ThIn$_{2}$PbTe$_{4}$ (space group P2/m, monoclinic) by r2SCAN+rVV10 -> mean Bader charge (Pb) 0.74 e, mean Bader charge (In) 0.54 e, mean Bader charge (Th) 1.98 e, mean Bader charge (Te) -0.95 e
ordered LaGa$_{1.5}$Al$_{2.5}$ (space group P$\bar{4}$m2, tetragonal) by DFT (r2SCAN) -> absorption of a small sphere in water (400 to 700 nm) 11 μm²/μm³, absorption of a small sphere in water (700 to 1350 nm) 4.0 μm²/μm³
VCr2Ir5 (space group Immm) by DFT (r2SCAN) -> magnetisation 0.079 T, spin polarisation at Fermi level -26 %
Ba2ZrTiN4 (space group P4mm) by DFT (r2SCAN) -> bulk modulus 108 GPa